Q: What does r2SCAN+rVV10//rev-vdW-DF2 give for an adlayer of RuCp on Ru(0001) (simulation cell of 1.02 nm² in the surface plane) (remark: not checked against measurements)?
A: The mean formation energy per adsorbate at 1.0 per nm², against Ru(s), CH4(g) and H2(g) is 5.45 eV, the mean formation energy per adsorbate at 2.0 per nm², against Ru(s), CH4(g) and H2(g) is 5.55 eV, the mean formation energy per adsorbate at 2.9 per nm², against Ru(s), CH4(g) and H2(g) is 5.55 eV and the mean formation energy per adsorbate at 3.9 per nm², against Ru(s), CH4(g) and H2(g) is 5.66 eV.

Q: What does ωB97X-D3(BJ) give for the gas-phase abstraction pathway from TaCl5 + H to TaCl4 + HCl?
A: The ΔrS(298 K, 1 bar) is 56.9 J/(mol K) and the zero-point vibrational energy contribution to the heat of reaction is 13.1 kJ/mol.

Q: What does HSE06-D3//r2SCAN+rVV10 give for SiMe4 adsorbed on Si(100)-(2×1), with one OH and one H on each dimer, and every OH on the same side of the row (intact molecule, surface coverage 0.85 nm^-2) (remark: not checked against measurements)?
A: The electronic adsorption energy ΔE_ads, exothermic negative is -0.45 eV.

Q: What does DD-PBE0 give for O interstitial in 2:1:3 (In:Ga:Zn) amorphous In-Ga-Zn oxide (at a site where it rests at charge 0 as a peroxide ion, with O bonded to Zn at 1.95 Å, Zn at 2.13 Å, In at 2.24 Å, and O bonded to Zn at 2.02 Å, Ga at 2.16 Å, Zn at 2.47 Å) (remark: a learned potential made the glass; not checked against measurements, and a related check on crystals missed; a single hole may be bound too weakly; one site in one model; includes a lasting rearrangement of the glass; a lower form of another sort isn't counted)?
A: The effective correlation energy U is -1.33 eV.

Q: What does r2SCAN give for an O atom (bonded to 2 In and 1 Ga; 3.56 Å from the defect) at an O vacancy holding two H (charge 0; as two H on metals; the missing O was bonded to 4 In; nearest metals In at 1.9 Å, In at 2.4 Å, In at 2.6 Å, In at 3.5 Å and In at 3.6 Å) in a-InGaZnO (In:Ga:Zn = 2:1:1) (remark: such values missed their lab check; a learned potential made the glass; includes a lasting rearrangement of the glass)?
A: The C_Q (e²qQ/h) of ¹⁷O is 4.74 MHz and the EFG asymmetry parameter η is 0.43.

Q: What does a collision-limit estimate on PBE0-D3(BJ) with Lindemann falloff give for the gas-phase reaction IrO2 → IrO + O (remark: not checked against measurements; spin-orbit coupling is treated only roughly)?
A: The log10(k_max / s⁻¹) at 300 °C in 100 Pa N2, with k_max an upper bound on the rate constant is -38.0.

Task: estimate the LAK on r2SCAN geometries result for an O atom (bonded to 1 In and 2 Ga; 2.70 Å from the defect) at interstitial H (charge -1; as H on metal; nearest metals In at 1.7 Å, Ga at 2.5 Å, Ga at 2.6 Å, Zn at 3.2 Å and Ga at 3.3 Å) in a-InGaZnO (In:Ga:Zn = 2:2:1) (remark: such values missed their lab check; a learned potential made the glass; usually not the lowest form at this charge; includes a lasting rearrangement of the glass).
Answer: C_Q (e²qQ/h) of ¹⁷O 5.25 MHz

Q: What does ωB97X-D3(BJ) give for the gas-phase reaction MoO2Br2 + B(OH)(OSiH3)2 → MoO(OB(OSiH3)2)(OH)Br2 (second reactant: a molecular model of boron's hydroxyl; surface modeled: silica)?
A: The Hirshfeld charge on Mo in the product is 0.89 e.

Task: estimate the HISS result for a vacancy of Si next to a vacancy of Si in 4H-SiC in P63mc (on the quasi-cubic site of Si and the quasi-cubic site of Si, net spin 2 μB at charge 0 and 3 μB at charge -1) (remark: the same atoms are lower as another defect; the spin is unsure; may be a broken-symmetry spin state).
Answer: generalized coordinate change ΔQ, charge states 0/-1 1.16 amu^½ Å and largest shift in atomic position between the relaxed 0 and -1 charge states 0.11 Å

Task: estimate the transition-state theory on r2SCAN+rVV10 result for one CO molecule in organosilicate glass (SiCOH) with 25% of its bridges as Si-CH2-Si (Si32C16O48H32 model) (site: one cell's bottleneck, ring: 7 Si, 1 C, 6 O, center to nearest atom of undisturbed glass: 2.02 Å, shortest contact: O–H 2.13 Å) (remark: not checked against measurements; the glass is a bond-switching model; uncertain by an order of magnitude or more; a real film may be far more permeable).
Answer: log₁₀[P/(mol m⁻¹ s⁻¹ Pa⁻¹)] (that cell, dilute gas, 25 °C) -33.4, log₁₀[P/(mol m⁻¹ s⁻¹ Pa⁻¹)] (that cell, dilute gas, 200 °C) -26.8 and log₁₀[P/(mol m⁻¹ s⁻¹ Pa⁻¹)] (that cell, dilute gas, 400 °C) -23.4

Q: What does r2SCAN+rVV10 give for Mg-doped tetragonal (P42/nmc) HfO2 with Mg on 6.25% of cation sites and compensating vacancies on 3.12% of O sites (film constrained in plane to the (111) net of the polar phase, biaxially strained by 0%, own lowest-energy orientation, alloy modeled by one Hf30Mg2O62 SQS) (remark: the tetragonal cell is distorted, and is tetragonal only on average)?
A: The mean BEC of Mg is 2.22 e, the mean BEC of Hf is 5.17 e and the mean BEC of O is -2.57 e.

Q: What does transition-state theory on r2SCAN-D4//PBE0-D3(BJ) give for the gas-phase reaction La(iPr-fmd)3 + NH3 → La(NH2)(iPr-fmd)2 + HiPr-fmd (iPr-fmd: N,N'-diisopropylformamidinato) (remark: not checked against measurements; the saddle lies below the separated products; the barrier from the reactants' complex may be much higher)?
A: The log10(k′/s⁻¹), with k′ the pseudo-first-order rate constant at 100 Pa co-reactant and 200 °C is -1.0, the log10(k′/s⁻¹), with k′ the pseudo-first-order rate constant at 100 Pa co-reactant and 300 °C is 1.2 and the log10(k′/s⁻¹), with k′ the pseudo-first-order rate constant at 100 Pa co-reactant and 400 °C is 2.7.

Q: What does one-shot HSE06 on r2SCAN+rVV10 orbitals and geometries give for a free-standing (110) slab of polar orthorhombic (Pca21) HfO2 with 8 cation layers (2 × 1 surface unit cell, both faces bare, polar direction [001]) (remark: not checked against measurements)?
A: The surface energy σ (mean of both faces) is 1.66 J m⁻², the relative energy ΔE referenced to monoclinic P21/c bulk is 545.7 meV per cation and the parent-crystal ΔE vs. bulk monoclinic (P21/c) is 71.9 meV per cation.

Task: estimate the scalar-relativistic PBE0 result for an isolated neutral P–Sb atom pair (lowest-energy state found, zero impact parameter, as a function of c.m. collision energy) (remark: not checked against measurements; the basis may hold a barely bound electron too tightly).
Answer: closest-approach distance at 3000 eV 0.381 Å

Q: What does HSE06 on r2SCAN geometries give for a Zn atom (neighbours O at 1.89, 1.90 and 1.97 Å; nearest metal Ga at 2.89 Å; 2.1 Å from the defect) at an O vacancy (charge +1; the missing O was bonded to 1 In, 1 Ga and 1 Zn; nearest metals Ga at 1.9 Å, Zn at 2.1 Å, Zn at 2.6 Å, In at 3.0 Å and Ga at 3.7 Å) in amorphous In-Ga-Zn oxide (In:Ga:Zn = 2:1:2) (remark: a learned potential made the glass; this form is never the stable one in HSE06)?
A: The s-orbital spin population in the atom's PAW sphere is 0.026 electrons, the p-electron spin moment of the atom within its PAW sphere is 0.043 electrons and the d-orbital spin population in the atom's PAW sphere is 0.012 electrons.

Task: estimate the scalar-relativistic ωB97M-V result for an isolated neutral Rb–Rh atom pair (lowest-lying state found, unrestricted orbitals) (remark: unlike r2SCAN's).
Answer: number of excess majority-spin electrons at a distance of 0.4 Å 2